When tetragonal Cd4SeTe3 in I-42m, tetragonal is calculated with r2SCAN+D3(BJ)-ATM, the wavenumber of the lowest-lying optical phonon at the Brillouin zone centre (negative if imaginary) is 35.38 1/cm.
We ran DFT (PBEsol) on orthorhombic Ga5PN3Sb in Imm2, orthorhombic and found that its wavenumber of the lowest-lying optical phonon at the Brillouin zone centre (negative if imaginary) is 23.28 1/cm.
When orthorhombic GeTe in Pnma, orthorhombic is calculated with rVV10, the volumetric mass density is 5.706 g/cm³, the mean nearest-neighbor separation is 2.894 angstrom, the lattice parameter a is 12.31 angstrom, the b lattice parameter is 4.282 angstrom, the c-axis lattice parameter is 4.419 angstrom and the minimum nearest-neighbour distance for Ge is 2.894 angstrom. In the lab, GeTe (R3m) shows a density of 6.2 g/cm³ (approximate).
We ran r2SCAN meta-GGA on Ba3CaP4As4 in Cm (remark: doubtful: it relaxed to a cell whose proportions differ from the given one's by over 8%) and found that its average volume per atom is 26.5 Å³/atom.
When hexagonal Ti in P6/mmm, hexagonal is calculated with SG4, the wavenumber of the lowest-lying optical phonon at the Brillouin zone centre (negative if imaginary) is 139.9 1/cm.
When rhombohedral Sn4SSeTe2 in R-3m, rhombohedral is calculated with r2SCAN+rVV10, the enthalpy of formation is -0.36 eV per atom.
We ran HSE06 hybrid DFT on rhombohedral CdGaBiSe in R3m, rhombohedral and found that its enthalpy of formation is -0.39 eV per atom.
When rhombohedral Pt2NiAl3 in R3m, rhombohedral (ε_biax = +1% in the (11-20) plane) is calculated with SevenNet-l3i5 (machine-learned potential), the wavenumber of the lowest-lying optical phonon at the Brillouin zone centre (negative if imaginary) is 13.78 1/cm.